Computed values

crystal & symmetry & case & method & result \\
\hline
Sc3IrZn2 & I4/mmm & I4/mmm order with 56% unlike pairs & LDA & D(E) averaged from about 0.4 eV below to about 0.4 eV above E_F 0.620 states/eV per atom \\
Sr9Cd4Bi9 & Pbam & +2% biaxial strain in the (010) plane & optB88-vdW & D(E) averaged from about 0.4 eV below to about 0.4 eV above E_F 0.313 states/eV per atom; E_strained − E_unstrained 4.895 meV/atom; avg. in-plane stress (+ = tension) 1.035 GPa \\